HSE06 run on free-standing 2H-WS2 monolayer with an W interstitial inside the layer (remark: the same atoms are lower as another defect; not checked against measurements) finished: neutral defect formation energy referenced to bcc W = 5.90 eV, formation energy at q = 0 under tungsten-rich conditions = 5.90 eV, formation energy at q = 0 under sulfur-rich conditions = 8.65 eV
r²SCAN+rVV10 run on Al_Te in free-standing monolayer 2H-MoTe2 (remark: a lower bound, as the guest's own compounds aren't counted; not checked against measurements) finished: formation energy at q = 0 under molybdenum-rich conditions with face-centered cubic aluminum as the Al source = 2.00 eV, formation energy at q = 0 under tellurium-rich conditions with face-centered cubic aluminum as the Al source = 2.33 eV
HSE06 run on S_i within the layer of freestanding monolayer MoS2 (2H phase) under a biaxial tensile strain of 4% (remark: the same atoms are lower as another defect; not checked against measurements) finished: neutral-defect formation energy with μ_S from α-S = 4.54 eV, formation energy at q = 0 under molybdenum-rich conditions = 5.93 eV, formation energy at q = 0 under sulfur-rich conditions = 4.54 eV
r²SCAN+rVV10 run on Nb on W's site beside a vacancy of Se in free-standing monolayer 2H-WSe2 (remark: not checked against measurements) finished: formation energy when neutral (from bcc Nb, bcc W and solid Se) = 1.86 eV
HSE06 run on Sb-adatom defect on free-standing monolayer PdSe2 in the pentagonal phase (remark: a hybrid suits the metal reservoir poorly; not checked against measurements) finished: neutral-state formation energy with the Sb chemical potential set to elemental solid Sb = 1.07 eV
HSE06 run on Cl on Te's site in free-standing monolayer 2H-WTe2 (remark: depends on the cell's size; a lower bound, as the guest's own compounds aren't counted; not checked against measurements) finished: E_f (q = 0, W-rich, μ_Cl from Cl2 gas) = 0.50 eV, E_f (q = 0, Te-rich, μ_Cl from Cl2 gas) = 0.70 eV
HSE06 run on Cu_Mo in free-standing monolayer 2H-MoSe2 (remark: a lower bound, as the guest's own compounds aren't counted; not checked against measurements) finished: formation energy at q = 0 under molybdenum-rich conditions with face-centered cubic copper as the Cu source = 5.17 eV, formation energy at q = 0 under selenium-rich conditions with face-centered cubic copper as the Cu source = 2.86 eV
rev-vdW-DF2 run on Co on Hf's site in free-standing monolayer 1T-HfS2 (remark: a carrier spreads over the cell; its spin or shape changed in this method; not checked against measurements) finished: formation energy when neutral (from hcp Co and hcp Hf) = 5.24 eV
r²SCAN+rVV10 run on P_S defect in a free-standing GaS monolayer (remark: not checked against measurements) finished: formation energy when neutral (from black P and α-S) = 2.09 eV
rev-vdW-DF2 run on an adatom of K on free-standing monolayer 1T-ZrS2 (remark: depends on the cell's size; not checked against measurements) finished: neutral defect formation energy referenced to bcc K = -2.10 eV
rev-vdW-DF2 run on Be on B's site in free-standing monolayer h-BN (remark: depends on the cell's size; a lower bound, as the guest's own compounds aren't counted; not checked against measurements) finished: defect formation energy in the neutral charge state, B-rich limit, hcp Be reference = 3.23 eV, defect formation energy in the neutral charge state, N-rich limit, hcp Be reference = 0.68 eV
HSE06 run on O_Te defect in a free-standing GaTe monolayer (remark: not checked against measurements) finished: neutral-state formation energy with gaseous O2 and solid tellurium as the reference phases = -1.09 eV